Computed values

r2SCAN+rVV10 run on cesium chromium telluride CsCr₃Te₃ (P6₃/m, hexagonal) finished: net magnetization = 0.00 μ_B/atom
r2SCAN run on W-Re-Pt compound WRePt₂ (Cmcm, orthorhombic) finished: net magnetization = 0.00 μ_B/atom
r2SCAN+rVV10 run on YBi₂Cu₂O₄Se₂ (I4/mmm, tetragonal) finished: net magnetization = 0.00 μ_B/atom
r2SCAN+U run on FeSbO₂F₂ (C2/c, monoclinic) finished: net magnetization = 0.00 μ_B/atom
PBE run on cesium potassium chloride Cs₂KCl (P4/nmm, tetragonal) finished: net magnetization = 0.00 μ_B/atom
r2SCAN run on sodium copper iron oxide NaCuFe₂O₄ (C2, monoclinic) finished: net magnetization = 0.00 μ_B/atom
r2SCAN+rVV10 run on Ca2(CN2)I2 (C2/m) finished: net magnetization = 0.00 μ_B/atom
r2SCAN+rVV10 run on ScCr2NbS6 (R-3) finished: net magnetization = 0.80 μ_B/atom
r2SCAN run on cesium molybdenum fluoride CsMoF₄ (Immm, orthorhombic) finished: net magnetization = 0.00 μ_B/atom
r2SCAN run on barium zinc platinum fluoride Ba₂Zn₂Pt₂F₃ (P4/nmm, tetragonal) finished: net magnetization = 0.00 μ_B/atom
r2SCAN run on B2 RhZn finished: net magnetization = 0.00 μ_B/atom
r2SCAN run on BaB₄O₇ (R32, rhombohedral) finished: net magnetization = 0.00 μ_B/atom
PBE run on Fe-Co-Pt compound Fe₃CoPt₂ (P4/mmm, tetragonal) finished: net magnetization = 0.71 μ_B/atom
r2SCAN run on radium strontium uranium oxide Ra₂SrUO₆ (I4/m, tetragonal) finished: net magnetization = 0.00 μ_B/atom
HSEsol run on NaGaGeSe4 (I-4) finished: net magnetization = 0.00 μ_B/atom
r2SCAN run on Sr2MgUO6 (P21/c) finished: net magnetization = 0.00 μ_B/atom